Calculated properties

Within DFT-PBEsol, WRu2Co3 (P3m1) is found to have an electronic density of states near the Fermi level (within about 0.2 eV) of 1.155 states/eV per atom, a spin polarisation in the vicinity of the Fermi level of -2.70 % and a highest spin magnetic moment among all atomic sites of 1.229 Bohr magnetons.
A sheet of VOCl was studied in hybrid DFT (HSE06), where its highest spin magnetic moment among all atomic sites equals 1.514 Bohr magnetons.
Within PET-OMAD-S (machine-learned potential), In₃Ga₂ScN₆ (P3m1, trigonal) is found to have an elastic tensor component C44 of 46.34 GPa.
Within DFT-PBEsol, PdMg (P4/mmm) is found to have a density of 7.009 g/cm^3, a nearest-neighbor distance averaged over all atoms of 2.728 Å, a lattice parameter a of 3.024 Å, a c-axis lattice parameter of 3.386 Å and a min. NN distance for Pd of 2.728 Å. In the lab, it shows a = 3.03 Å (CuAu I type (L1_0), primitive tetragonal cell).
full-Heusler CrCo₂Al was studied in PET-OMat-S (machine-learned potential), where its atomic volume equals 11.6 Å3/atom.
A 2D sheet of As was studied in DFT-PBEsol, where its ionization potential equals 4.14 eV.
HfWN₂ (Imm2, orthorhombic) was studied in PET-OMat-S (machine-learned potential), where its softest optical mode frequency at q = 0 (negative if unstable) equals 106.0 cm⁻¹.
Within PBE+D3(BJ), Ta₂O₅ (P2₁/m, monoclinic) (on the lattice of V2O5) is found to have a nearest-neighbor distance averaged over all atoms of 1.834 Å and a mean first-shell distance at the Ta site of 1.851 Å.